Computed values

r2SCAN meta-GGA predicts that Co4ZrLu [F-43m, cubic] has a calculated energy gap of 0.00 eV.
HSE06 with spin-orbit coupling predicts that Be6OsFe8Si9 [Cmmm, orthorhombic] has a HSE06 band gap including spin–orbit coupling of 0.39 eV and an E_inv (HSE06, negative for inverted bands) of 0.76 eV.
r2SCAN meta-GGA gives Nb2SrSi4O14 [Pc, monoclinic] a bulk modulus B of 86 GPa.
r2SCAN meta-GGA gives Be3Ni [Immm, orthorhombic] a ρ_calc of 4.28 g/cc, a decomposition energy (negative if stable) of 4 meV per atom, an E_coh of 4.31 eV per atom and a density of states at the Fermi level of 0.21 per eV per atom.
r²SCAN's bands fitted to HSE06's (with spin-orbit coupling) predicts that Sn5AlNa [P1, triclinic] (temperature: 900, bands: hse06, carriers: electrons, doping: 19) has an Eg used (HSE06+SOC) of 0.76 eV.
r2SCAN meta-GGA predicts that Ti4CN3 [Pm-3m, cubic] has a ρ_calc of 5.30 g/cc, a decomposition energy (negative if stable) of 5 meV per atom, an E_coh of 6.82 eV per atom and a density of states at the Fermi level of 0.36 per eV per atom.
HSE06 hybrid DFT gives Si3B4O12 [F-43c, cubic] a calculated smallest valence-to-conduction band separation at the same k-point of 8.09 eV.
HSE06 hybrid DFT predicts that PtLu2O2 [P-3m1, trigonal] has a calculated energy gap of 0.51 eV.
r²SCAN+U predicts that Ni5Ti3O12 [R3] has a mean atomic volume of 9.9 Å³/atom.
HSE06 hybrid DFT predicts that BiO(IO3) [Pca21] has a calculated smallest valence-to-conduction band separation at the same k-point of 3.81 eV.
strained cells' stresses (r²SCAN) gives HgMg2Te3 [Fdd2, orthorhombic] (temperature: 900, bands: hse06, carriers: holes, doping: 19) a longitudinal elastic constant supplied to AMSET of 56 GPa.
r2SCAN meta-GGA gives Sn2Zn2CdRb2Sb6 [I-42m, tetragonal] (temperature: 300) a c-axis lattice thermal conductivity at 300 K from the Boltzmann transport equation with r2SCAN of 0.96 W/m-K.
r2SCAN meta-GGA predicts that CrMgKO4F [Pna21, orthorhombic] has a calculated energy gap of 3.05 eV.
r2SCAN meta-GGA predicts that a (010)-oriented Sr3Ba2Ge2N6 surface [C2/c, monoclinic] has a surface energy per unit area of 0.81 J/m².
r²SCAN+rVV10 gives ordered Hf0.5Zr0.5S3 [Pm, monoclinic] a bulk modulus B of 44 GPa.
r²SCAN, from the Fermi surface predicts that TaHfSi [Fmmm, orthorhombic] has an average unscreened plasma frequency of 4.00 eV.
r2SCAN meta-GGA gives a (0001)-oriented Au3V2N surface [P-3m1, trigonal] an E_vac − EF of 5.17 eV.
HSE06 hybrid DFT gives SnPrNaS3 [P3m1, trigonal] (remark: 4f levels left out) a calculated energy gap of 1.98 eV.
As measured, CaMg(CO3)2 (R-3) has a density of 2.8 g/cm³ (dolomite, average for mineral). r2SCAN meta-GGA predicts that dolomite (calcium magnesium carbonate) has a ρ_calc of 2.88 g/cc, a decomposition energy (negative if stable) of -6 meV per atom and an E_coh of 5.93 eV per atom.
r²SCAN, of the electrons alone, at long wavelengths predicts that Ba3Y2O6 [I4/mmm] has a birefringence Δn of 0.067 and a n of 1.965.
Boltzmann equation in r²SCAN gives TiCa2O4 [Fd-3m, cubic] (temperature: 300) a r2SCAN direction-averaged lattice thermal conductivity κL at 300 K of 13.1 W/m-K, a lattice thermal conductivity along the least conductive direction at 300 K (BTE, r2SCAN) of 13.12 W/m-K, a ratio of maximum to minimum directional lattice thermal conductivity at 300 K from the Boltzmann transport equation with the r2SCAN functional of 1.00, a mean phonon Γ/ω at 300 K (r2SCAN BTE) of 1.47 % and a coherence fraction κC/(κP + κC) at 300 K from r2SCAN BTE calculations of 4.09 %.
Eliashberg theory (on r²SCAN's linear response, with PBEsol's spin-orbit correction) gives ThLa3Si8 [P-4m2, tetragonal] a γ (r2SCAN, with SOC correction if any) of 22.67 mJ/(mol K²), a superconducting transition temperature from anisotropic Eliashberg theory in r2SCAN, including any correction for spin-orbit coupling of 3.2 K, a total EPC strength of 0.61, an isotropic Eliashberg Tc of 3.1 K, a relative spread of the superconducting gap over the Fermi surface (r2SCAN, with any SOC correction) of 23 % and a London magnetic penetration depth of the defect-free crystal (r2SCAN plus any SOC correction) of 52 nm.
r2SCAN meta-GGA predicts that a (10-14)-oriented BeGeF6 surface [R-3, rhombohedral] has a surface energy per unit area of 0.36 J/m².
r2SCAN meta-GGA predicts that Sc4O5 [I4/m, tetragonal] has a bulk modulus B of 171 GPa.
Boltzmann equation in r²SCAN predicts that alpha-strontium cyanamide has a coherence fraction κC/(κP + κC) at 300 K from r2SCAN BTE calculations of 4.21 %, a ratio of maximum to minimum directional lattice thermal conductivity at 300 K from the Boltzmann transport equation with the r2SCAN functional of 1.94, a smallest principal value of the lattice thermal conductivity tensor at 300 K calculated with the r²SCAN functional of 3.20 W/m-K, a mean phonon Γ/ω at 300 K (r2SCAN BTE) of 2.24 % and a direction-averaged lattice contribution to the thermal conductivity at 300 K from Boltzmann transport theory at the r2SCAN level of 4.58 W/m-K.
r2SCAN meta-GGA predicts that MoTiHfC3 [R-3m, rhombohedral] has an E_f of -0.68 eV per atom.
PBEsol, with HSE06's band energies predicts that wurtzite beryllium telluride (carriers: holes) has an acoustic-phonon contribution to the hole resistivity, to the nearest 5% of 20 % and a hole density-of-states effective mass (HSE06 bands) of 0.38 m0.
r2SCAN meta-GGA gives Sn7TiMg8N16 [R-3m, rhombohedral] a bulk modulus B of 181 GPa.
r2SCAN meta-GGA gives the (110) surface of LaTh2CuAs4 [I-42d] a surface energy per unit area of 1.08 J/m².
r²SCAN+rVV10 gives YTc4Si [Cmcm] a mean atomic volume of 16.7 Å³/atom.
r2SCAN meta-GGA gives GaMg9O8 [P-3m1, trigonal] an E_f of -2.62 eV per atom.
HSE06+D3 predicts that MgSi(BO3)2 [R-3] has a mean atomic volume of 8.0 Å³/atom.